Computed values

radium silver tin sulfide RaAg₂SnS₄ (I222), (010) face, 7.2 Å film; r2SCAN meta-GGA; ionisation energy: 5.87 eV
GaSBr (Pmn2₁), ultrathin sheet, 1 layer; r2SCAN+D3(BJ); ionisation energy: 7.02 eV
TlAlPo₂(101) slab (I4/mcm), 10.7 Å film; HSE06 hybrid DFT; ionisation energy: 4.84 eV
barium calcium tungsten oxide Ba₂CaWO₆ (C2/m), (010) face, 5.9 Å film; SG4; ionisation energy: 4.75 eV
cadmium zinc selenide Cd₂ZnSe₃ (Cmc2₁), (110) face, 12.3 Å film; PBEsol+D3; ionisation energy: 5.77 eV
sodium magnesium copper fluoride NaMgCuF₆ (P312), (112̄0) face, 5.1 Å film; HISS (remark: doubtful: the run may have ended in a false, metastable or unconverged electronic or spin state); ionisation energy: 10.46 eV
lanthanum gold sulfide LaAuS₂ (C2/m), (010) face, 4.6 Å film; HSE03; ionisation energy: 6.12 eV
yttrium gallium selenide YGaSe₂ (R3̄m), (112̄0) face, 6.0 Å film; HSE06 hybrid DFT; ionisation energy: 4.36 eV
16H polytype of CdI₂ (P6₃mc), ultrathin sheet, 1 layer; r2SCAN+rVV10; ionisation energy: 6.68 eV
LuHCl, C dopant on a H site in a sheet, 1 in 8; HSE06 hybrid DFT (remark: doubtful: the run may have ended in a false, metastable or unconverged electronic or spin state); ionisation energy: 4.04 eV
Sr₅S₄Se(100) slab (C2/m), 6.1 Å film; r2SCAN meta-GGA; ionisation energy: 3.60 eV
NaLaTiO4 (P4/nmm), (100) surface, 5.6 Å film; DFT (PBEsol); ionisation energy: 4.47 eV
CaMnOS (Cmc21), (100) surface, 9.4 Å film; HISS (remark: not the ground state); ionisation energy: 5.17 eV
gallium aluminum nitride GaAlN₂, (010) slab, about 8 Å thick, with B for the outermost Ga; r2SCAN meta-GGA; ionisation energy: 5.24 eV
cadmium zinc telluride Cd₄ZnTe₅ (Cm), (010) face, 6.8 Å film; rev-vdW-DF2; ionisation energy: 5.32 eV
ScOI (C2/m), ultrathin sheet, 2 layers; HSE06+D3; ionisation energy: 6.36 eV
MgSbSe₂I(010) slab (C2/m), 4.0 Å film; HSE06 hybrid DFT; ionisation energy: 6.57 eV
cadmium oxide CdO (P6₃/mmc), (0001) face, 11.8 Å film; DFT-LDA; ionisation energy: 5.51 eV
SnSi₂Ge₃(110) slab (C2/m), 7.9 Å film, hydrogen-capped; LAK; ionisation energy: 4.68 eV
BaHfS3 (R-3c), (10-10) surface, 4.1 Å film; DFT (PBEsol); ionisation energy: 6.23 eV
silver gallium sulfide AgGaS₂ (Pmn2₁), (100) face, 5.8 Å film; DFT (PBEsol); ionisation energy: 5.90 eV
cadmium zinc sulfide CdZnS₂ (Pmn2₁), (110) face, 6.8 Å film; DFT (PBEsol); ionisation energy: 5.96 eV
Mg₂Zn₃S₄Te(112̄0) slab (R3m), 7.9 Å film; DFT (PBEsol); ionisation energy: 5.73 eV
indium gallium selenide InGaSe₂ (C2/m), ultrathin sheet, 1 layer; SCAN+rVV10; ionisation energy: 6.01 eV